DFT results

| Compound | Space group | Functional | Elastic shear modulus [GPa] | E-modulus [GPa] |
|---|---|---|---|---|
| Al$_{2}$S$_{3}$ | R$\bar{3}$c, No. 167 | DFT (r2SCAN) | 60 | 151 |
| MnCo$_{2}$B$_{2}$ | P$\bar{3}$m1, No. 164 | DFT (r2SCAN) | 102 | 259 |